tetragonal Tl2HfI6 [P4/mnc, #128] | r2SCAN+rVV10 | cell volume per atom: 39.0 Å³ per atom